Computed values

Calculations on Ge4SeS3 (space group Cm) with rev-vdW-DF2 (remark: doubtful: the gap is so narrow that the bands may be crossed or inverted) yield a theoretical E_g of 0.1 eV.

Calculations on ScAlNa2TeSe3 (space group C2/m) with B3PW91 yield a theoretical E_g of 1.8 eV.

Calculations on Nb5Cr4Al (space group P4/mmm) with HSE06 yield a theoretical E_g of 0.0 eV.

With r2SCAN, we obtain for Ni3In4 (space group C2/m) a theoretical E_g of 0.0 eV.

With HSE12, we obtain for α-zirconium diiodide a theoretical E_g of 0.8 eV. When it is measured, the band gap is 0.1 eV (α (β-MoTe2 type), approximate, electrical).

Calculations on a (10-10) film of TiCu2 (about 7 Å thick, with Ir for the outermost Cu) with MS1 yield a theoretical E_g of 0.0 eV.

With GW (G₀W₀@r2SCAN), we obtain for a sheet of Sn3S4Se2 (space group R3) (3 layers) a theoretical E_g of 2.2 eV.

With vdW-DF3-opt1, we obtain for InCaF6 (space group Fm-3m) a theoretical E_g of 0.0 eV.